First-principles data

1. hexagonal VSi2: r²SCAN (remark: not checked against measurements) electron-phonon coupling constant λ 0.415, λ_tr along the a axis 0.417, transport electron-phonon coupling strength λ_tr for current along c 0.430, ω_log 33.3 meV
2. aqueous cleavage of the Ga-O bond of Ga(OH)2(H2O)-OIn(OH)2(H2O) (a cluster model of an oxide of In, Ga, Zn or Sn, such as IGZO or ITO) by F⁻, 3 additional explicit waters, etchant concentration 1 mol/L, via initial coordination of the entering group to the metal: LC-ωPBE-D3(BJ)/SMD//B3LYP-D4 (remark: this method missed its lab check; includes the metal's uptake of water; the metal may hold too few waters; forms with a further bridge, which can be much lower, were left out) ΔG(separated reactants → reactant complex) at 25 °C -14.6 kJ/mol, G(TS1) − G(separated reactants) for Ga–F formation at 25 °C 15.2 kJ/mol, ΔG of the intermediate vs. separated reactants (bond intact, new ligand other than H2O on the metal, 25 °C) -9.9 kJ/mol, Gibbs free energy change ΔG on going from the separated reactants to the second TS (Ga–O scission) at 25 °C 7.0 kJ/mol, free energy of the product complex with respect to the isolated reactants at 25 °C -4.5 kJ/mol
3. a free-standing (110) film of 5 cation layers cut from zinc blende (F-43m) GaN, indexed on a 4.5 × 4.5 × 4.5 Å cell, bare: r2SCAN+rVV10 (remark: not checked against measurements) absolute in-plane polar displacement of the cations with respect to the anions at mid-film 0.046 angstrom, unsigned cation–anion polar displacement along the film normal at mid-thickness 0.000 angstrom
4. cyclo[C(CH2)CHCHCHCH](ads) on Ru(0001): RPBE//rev-vdW-DF2 (remark: the same calculation in rev-vdW-DF2 missed its lab check) adsorption energy (negative values indicate binding) -2.05 eV, reaction energy of formation from gaseous CH4 and gaseous H2 6.39 eV
5. F-adsorbed RuAl(110) (θ = 16.0 F/nm², initially adsorbate-free surface), removal of one surface atom as AlF3(g), surface area of 1.00 nm² per cell: RPBE//r2SCAN+rVV10 (remark: not checked against measurements; a rebuilt layer, which a real surface needn't reach; an upper bound; r2SCAN+rVV10's magnetism here may be an artefact) energy cost of removal at the easiest site found, with any ligands abstracted from the surface 1.70 eV
6. rock-salt TiC (space group Fm-3m), Fe on Ti's site: r²SCAN (remark: not checked against measurements) principal value of the isotropic elastic dipole tensor, P (positive = expansive) -5.4 eV
7. Ru2Si (space group Pnma), oxygen in an interstitial position (O_i): PBEsol + defect scattering theory (remark: not checked against measurements) average residual resistivity per at.% over crystal directions, dilute limit 33.6 μΩ cm per at.%
8. binding of the C2H2N3⁻ anion to [Pd(H2O)4]²⁺ yielding [Pd(C2H3N3)(OH)(H2O)2]⁺ + H2O in water, ligand, in any protonation state: 1,2,4-triazole: PBE0-D3(BJ)/SMD//B3LYP-D4 with 12 explicit outer waters (remark: the same calculation in ωB97M-V/SMD missed its lab check; the method's mean absolute error on like measurements is 2.2 log units; a structure keeps a stray imaginary mode) common logarithm of the equilibrium binding constant at 25 °C 14.9
9. α-cristobalite SiO2(101) with 4.9 F per nm², etch step (*O)SiF3 + H(g) → *OH + SiF3(g) (H• breaking the last Si-O back bond, from the O side; once the site has reacted with 2 HF), 1.63 nm² cell: HSE06-D3(BJ)//r2SCAN+rVV10 with a ωB97M-V cluster correction (remark: not checked against measurements) energy of adsorption before reaction (negative = favourable) 0.01 eV, relative energy of the separated products (separated reactants = 0) 1.10 eV, E(adsorbed products) − E(separated reactants) 0.58 eV
10. clean Co(0001), reaction [C6H5N]H* + Hf(NMe2)4 → [C6H5N]Hf(NMe2)3* + HNMe2 (Hf(NMe2)4 = tetrakis(dimethylamido)hafnium) at a full inhibitor layer of aniline (bound by aniline → C6H6N* + ½ H2; 2.0 per nm²), less one molecule per cell,, A = 1.47 nm² per cell: r2SCAN+rVV10 (remark: not checked against measurements) transition-state energy relative to the separated reactants -0.82 eV, ΔE‡ (from the adsorbed state) 0.44 eV, reaction energy to the adsorbed products, relative to the separated reactants -1.71 eV, overall energy change of reaction from isolated reactants to isolated products -1.11 eV
11. V_O–N complex near the a-Al2O3/a-InGa3Zn2O8 interface, at a depth of 0.4 Å in amorphous Al2O3 from interface 2: HSE (remark: one site in one model; this method missed its lab check) Fermi-contact term A_iso for N-14, atom of highest spin density, q = +4 49.2 MHz
12. aqueous cleavage of the Si-O bond of Si(OH)F2-OSiH3 (a cluster model of SiO2) by water (helped by acetic acid), plus 3 explicit H2O, etchant conc. 1 M, proceeding associatively: r2SCAN-D4/SMD//B3LYP-D4 (remark: this method missed its lab check; in ωB97M-V/SMD it lies below a neighboring minimum, so is no barrier from that side) Gibbs free energy of the fourth transition state (Si-O bond cleavage) relative to the separated reactants at 25 °C 33.5 kJ/mol
13. gaseous Te(NH2), name: amidotellurium: ωB97M-V//ωB97X-D3(BJ) (remark: a ground state's spin is unsure) energy change of the cation on relaxation from the neutral geometry -0.03 eV
14. reaction Mo(PhMe)2(g) + 10 CH3OH(g) → Mo(s) + 10 CO(g) + 14 CH4(g): CCSD(T) with measured sublimation enthalpies reaction enthalpy at 298 K -4.17 eV
15. gas-phase dissociative ionization e⁻ + AlCl(NHtBu) → AlCl + NHtBu⁺ (rearranged) + 2 e⁻: CCSD(T)//ωB97X-D3(BJ) (remark: not checked against measurements) thermochemical threshold at 0 K 7.27 eV
16. clean Al(111), C atom (bonded to H and 2 C; one of 5 alike) of intact adsorbed aniline, adsorbed at a surface density of 0.91 × 10¹⁴ per cm²: PBEsol ΔSCF on r2SCAN+rVV10 geometries (remark: not checked against measurements) ΔBE(C 1s) vs. C bonded to H and 2 C in C6H5NH2(g) (heavy-neighbor distances 1.39 and 1.39 Å, adsorbate-free surface work function added) -1.22 eV
17. the reaction Co(CO)2* → Co(CO)* + CO* on Co/Si-terminated CoSi2(110): harmonic transition-state theory on RPBE//rev-vdW-DF2 (remark: no saddle was found on the path) log₁₀ of the forward rate constant k_f (s⁻¹) at 200 °C 11.1, log₁₀ of the forward rate constant k_f (s⁻¹) at 300 °C 11.6, log₁₀ of the forward rate constant k_f (s⁻¹) at 400 °C 11.9, log10 of the site-normalized backward rate constant in s⁻¹ at unit coverages, 300 °C -0.1
18. polar orthorhombic (Pca21) HfO2 with Ce on 6.25% of the cation sites, Hf30Ce2O64 SQS (one configuration), (001) film, in-plane strain +2% biaxial, single domain, long axis labelled 1, polarization axis labelled 3 with its sense taken from the fluorite parent: LDA (remark: not checked against measurements) C44 89 GPa, C55 81 GPa, C66 116 GPa
19. Au self-diffusion along the Σ7 (321)[-111] symmetric tilt grain boundary in fcc Au: r²SCAN (remark: this method missed its lab check) E_vf of Au 0.33 eV, self-interstitial formation energy E_f^SIA of Au 0.66 eV
20. SiC (space group P63mc), Pb on Si's site at the double Shockley stacking fault (6,2) on (0001), 4H polytype, Zhdanov numbers counted towards the Si face, charge 0: r2SCAN (VASP) (remark: not checked against measurements) ΔE_seg = E(site nearest fault plane) − E(bulk hexagonal site) 0.046 eV, E_seg (lowest-energy site near the SF vs. bulk h site, negative = bound) 0.045 eV
21. gaseous W(OH), name: hydroxotungsten: ωB97M-V//ωB97X-D3(BJ) (remark: a ground state's spin is unsure) proportion of W 6s character in the vertically ionised molecular orbital 85 %, proportion of W 5d character in the vertically ionised molecular orbital 12 %, rms radius of the hole orbital for vertical ionization 1.9 angstrom
22. TaN (space group P-6m2), WC-type structure, in shear on (11-22) along [-1-123], other stresses relaxed: r²SCAN strain along the plane normal under 21% shear 2.5 %, strain along the plane normal under 24.5% shear 4.2 %, strain along the plane normal under 28% shear 6.9 %, strain along the plane normal under 29.8% shear 8.5 %, strain along the plane normal under 31.5% shear 11.2 %
23. gaseous Ca(NMe2)2: PBE0-D3(BJ) dipole moment μ 3.46 D, HOMO level -4.85 eV, theoretical ΔE_HOMO-LUMO 3.45 eV, zero-point vibrational energy (ZPVE) 417.5 kJ/mol, entropy at 298 K and standard pressure 429 J/(mol K), strongest IR band position (harmonic) 2914 1/cm
24. beta-Ga2O3 (space group C2/m), Mg on Ga's site, on the Ga site with 6 O neighbours at a mean 2.00 Å, net spin 1 μB at charge 0 and 0 μB at charge -1: HSE (remark: the carrier changes its orbital on the way; this level is far from its measurements; from an extrapolated curve; such barriers missed their lab check, and real ones can be far lower) E_b (Marcus), electron capture, q = 0 1.00 eV